crystal & symmetry & system & theory & remark & result \\
\hline
MgV2O6 & C2/m & -1.6% biaxial strain in the (001) plane & r2SCAN meta-GGA & doubtful: this method may have relaxed the cell to another structure than the given one & strain energy 1.055 meV/atom; mean in-plane normal stress in the tension-positive convention -0.758 GPa \\
CsCuClI & Cmcm & - & r2SCAN meta-GGA & - & formation energy -1.3 eV atom⁻¹ \\